Computed values

Within DFT (r2SCAN), NbVP [#62] is found to have a volume per atom of 13.9 Å3/atom.
A (100) slab of SrTi2O5 [#63] (SrTi2O5-terminated, with SrTi2O5 beneath, from the bulk band edges) was studied in hybrid DFT (HSE06), where its valence band maximum below the vacuum level equals 6.41 eV.